First-principles data

Formula & Case & Functional & Remark & Result \\
\hline
c-Si (Fd-3m) at a substitutional Bi doping level of 2.3×10²⁰ cm⁻³ (atomic fraction 0.463%) & periodically repeated neutral dopants, lattice constants fixed at the undoped r2SCAN values, no SOC & LAK on r²SCAN geometries & not checked against measurements & Fermi energy referenced to the CBM (RBA, dopant-free host, same electron density) 0.115 eV; DOS at the Fermi level in the rigid-band approximation (undoped host, same electron density) 3.2e+21 per eV per cm³ \\
SiC (polytype 3C, space group F-43m, dopant Te, C-site dopant occupancy 3.12%, concentration 1.5×10²¹ cm⁻³) & periodically repeated neutral dopants, lattice constants fixed at the undoped r2SCAN values, no SOC & r2SCAN & not checked against measurements & EF − EC (undoped host with the same number of electrons in jellium) 0.963 eV \\
InP (F-43m) at a substitutional S doping level of 7.3×10²⁰ cm⁻³ (P-site dopant fraction x = 3.7%) & ordered doping with neutral centers, lattice parameters constrained to undoped r2SCAN+rVV10 values, excluding spin-orbit coupling & r2SCAN & not checked against measurements; the sampled k-points may miss some valleys & EF − EC (undoped host with the same number of electrons in jellium) 0.945 eV \\
InP (F-43m) at a substitutional Si doping level of 3.1×10²⁰ cm⁻³ (In-site dopant fraction x = 1.56%) & ordered doping with neutral centers, lattice parameters constrained to undoped r2SCAN+rVV10 values, excluding spin-orbit coupling & TASK on r²SCAN geometries & not checked against measurements; the sampled k-points may miss some valleys & EF − EC (undoped host with the same number of electrons in jellium) 0.643 eV \\